compound, space group, case, method, remark, result
VFe2Ge, #139, -, OFR2, -, D(E) averaged from about 0.2 eV below to about 0.2 eV above E_F 0.594 states/eV per atom; Fermi velocity averaged over the Fermi surface 1.784 10⁵ m/s; spin polarization near E_F 82.61 %; largest local magnetic moment (spin contribution) 0.542 μB
Ni7Cu2, #12, -, HSE06, doubtful: the cell isn't fully relaxed, D(E) averaged from about 0.2 eV below to about 0.2 eV above E_F 0.277 states/eV per atom; spin polarization near E_F -21.47 %; largest local magnetic moment (spin contribution) 0.986 μB
Pd4Ge, P4/nbm, -, PBEsol+SOC, doubtful, D(E) averaged from about 0.2 eV below to about 0.2 eV above E_F 0.492 states/eV per atom
Ta6FeAlGa, #174, -, AM05, -, D(E) averaged from about 0.2 eV below to about 0.2 eV above E_F 0.595 states/eV per atom
AgCu2SbTe4, I-42m, -, PBEsol+SOC, -, D(E) averaged from about 0.2 eV below to about 0.2 eV above E_F 0.219 states/eV per atom
In5N2Sb3, #44, uniaxial [010] strain of +1.6%, PBEsol, -, D(E) averaged from about 0.2 eV below to about 0.2 eV above E_F 0.269 states/eV per atom; ΔE vs. the undeformed cell 1.853 meV atom⁻¹; uniaxial normal stress (compression negative) 1.632 GPa
Sr2Pd4As3, #119, -, r2SCAN, -, D(E) averaged from about 0.2 eV below to about 0.2 eV above E_F 0.401 states/eV per atom
Sr2In6Si, #164, -, AM05, -, D(E) averaged from about 0.2 eV below to about 0.2 eV above E_F 0.464 states/eV per atom